Computed values

Formula  System  Theory  Remark  Core-level Mg 2p binding-energy shift (relative to Mg on Ga's site at charge -1) [eV]
gallium arsenide (GaAs)  Ga-Mg pair (Ga_{As}–Mg_{Ga}), charge +3, atom: Mg with 3 As at 2.74 Å and 6 Ga at 2.77 to 3.26 Å, part of the defect  HSE06 ΔSCF on r²SCAN geometries  such values missed their lab check, which had only other elements; one k-point can split like atoms by about 0.3 eV; the frozen core may make Mg's shifts 10 to 20% too large  2.27